Simulation summary

A neutral S atom on Si's site in clean (001) surface of silicon with 2×1 periodicity (periodic surface cell, 2.36 nm²) was studied in RPBE//r2SCAN+rVV10 (remark: r2SCAN+rVV10 missed its lab check; its electronic state is in doubt; the reference's carrier lies at the surface, so it depends on that one's depth), where its segregation energy from the ninth atomic layer to the third atomic layer (under a dimer row) (negative if favourable) equals -0.99 eV and its segregation energy from the ninth atomic layer to the fourth atomic layer (between the dimer rows) (negative if favourable) equals -0.23 eV.

A neutral S atom on Si's site in clean P-terminated Si(001)-(2×1) (periodic surface cell, 2.36 nm²) was studied in RPBE//r2SCAN+rVV10 (remark: r2SCAN+rVV10 missed its lab check; may include the trapping of the dopant's carrier), where its segregation energy from the ninth atomic layer to the third atomic layer (under a dimer row) (negative if favourable) equals -0.02 eV, its segregation energy from the ninth atomic layer to the fourth atomic layer (under a dimer row) (negative if favourable) equals 0.07 eV and its segregation energy from the ninth atomic layer to the sixth atomic layer (negative if favourable) equals -0.01 eV.